Simulation summary

| compound | space group | system | method | remark | result |
|---|---|---|---|---|---|
| La2ZnCd | Pmm2, orthorhombic | at the lattice parameters of La2ZnIn | optB88-vdW | - | mean density of states in a window of roughly ±0.2 eV centred on EF 1.096 states/eV per atom; Fermi velocity averaged over the Fermi surface 2.812 10⁵ m/s |
| BaPtSe6 | P-1, triclinic | - | MS0 | - | cell volume per atom 34.6 A^3/atom |
| ScPO4 | P21/c | on the lattice of ScSbO4 | r²SCAN | - | mean nearest-neighbor separation 1.754 Å; mean distance d_avg of the 6 nearest atoms from the P site 1.883 Å |
| K4HClBr2 | P2/m | - | HSE06 | - | theoretical Eg (direct) 5.033 eV |
| K4IClBr2 | I-4, tetragonal | - | r²SCAN | - | elastic constant C11 11.25 GPa; elastic constant C12 10.07 GPa; elastic constant C13 9.66 GPa; elastic constant C33 8.12 GPa; elastic constant C44 1.79 GPa |
| LiInRuH6 | P312, trigonal | - | SevenNet-0+D3(BJ) (machine-learned potential) | without LO-TO splitting | highest Γ-point phonon frequency 1771 cm^-1 |
| AgAl3Bi2Te2 | P-4m2 | - | r²SCAN | - | lowest zone-centre optic mode frequency (negative when imaginary) 32.38 cm^-1; κl,avg (300 K) 3.821 W m-1 K-1; phonon thermal conductivity κph in the plane normal to c at 300 K 4.708 W m-1 K-1; κl,avg (300 K, no isotope scattering) 3.842 W m-1 K-1 |
| SrCaCdAsSb | Cmc21, orthorhombic | - | PBEsol | doubtful | average high-frequency dielectric constant 11.77; directionally averaged long-wavelength refractive index 3.431 |
| MoW2AlN4 | P3m1 | - | HSE06 | - | heat of formation -0.31 eV/atom |
| Na2SrGeI6 | R3, rhombohedral | - | PBEsol | without LO-TO splitting | highest Γ-point phonon frequency 153 cm^-1 |
| AgAu3In8 | Pm-3m, cubic | - | r²SCAN | - | theoretical Eg 0.00 eV |
| MgZn3STe2Se | Pmm2 | - | HSE06 | doubtful: it includes the strain energy of another functional's geometry | mixing enthalpy with respect to Pmm2 MgZn3SSe3 and Pmm2 MgZn3STe3 8.043 meV atom⁻¹ |
| BaAl2GaSi | I4mm, tetragonal | - | vdW-DF3-opt2 | - | cell volume per atom 21.8 A^3/atom |
| Si2Se3 | R-3m | - | SCAN | doubtful: it includes the strain energy of another functional's geometry | heat of formation -0.17 eV/atom |
| LaCuN | P4/nmm | - | HSE06 | - | theoretical Eg 0.00 eV |
| Co2NiAl3 | P4/mmm, tetragonal | - | MACE-MPA-0 (machine-learned potential) | - | lowest zone-centre optic mode frequency (negative when imaginary) 142.1 cm^-1 |